Computed values

| compound | case | functional | remark | shortest Cl-Ni distance from the solute [Å] | shortest Cl-Al distance from the solute [Å] | shortest Cl-N distance from the solute [Å] | Bader charge of the Cl solute [e] | Voronoi volume of the Cl solute [Å³] |
|---|---|---|---|---|---|---|---|---|
| chlorine substituting for nickel at the coincidence interface of NiAl(110) with N-terminated wurtzite-type AlN(000-1) | most stable site, one solute atom per 0.93 nm², matched at 8:11 surface cells, rotated by 12.4°, AlN strained by 3.7% and -2.7% | r2SCAN meta-GGA | an idealized interface, with no sites tried inside the AlN | 2.18 | 2.46 | 2.85 | -0.78 | 15.0 |